formula & case & method & remark & segregation energy E_seg (zero: solute substituting in bulk NiSi2, negative: bound) [eV] \\
\hline
Ni substituting for Si at the coincidence interface of Si-terminated NiSi2(111) with O-terminated α-quartz SiO2(0001) & substituting for Si 2.0 Å from the interface plane, one antisite atom per 0.88 nm², matched at 7:4 surface cells, rotated by 19.1°, SiO2 strained by 2.4% and 2.4% & r²SCAN & not checked against measurements; an idealized interface, with no sites tried inside the SiO2; the partner has distorted & 1.45 \\
Sb incorporated on the Si sublattice where Si-terminated NiSi2(111) meets Ta-terminated WC-type TaN(0001) in a coincidence lattice & solute on an Si site, 2.6 Å from the interface, 0.88 nm²/solute, 7:12 matched surface cells, rotated 10.9°, TaN strained by -1%/-1% & r²SCAN & not checked against measurements; an idealized interface, with no sites tried inside the TaN & -0.60 \\